[r2SCAN] trigonal CLiO2Ti2 in P-3m1, No. 164: density = 4.31 g/cm³, energy above competing phases = -14 meV/atom, cohesive energy = 6.32 eV/atom, states at Fermi level = 0.20 per eV per atom
[r2SCAN] MgZn4Be3Te8 in P-4: density = 5.16 g/cm³, energy above competing phases = 25 meV/atom, cohesive energy = 2.89 eV/atom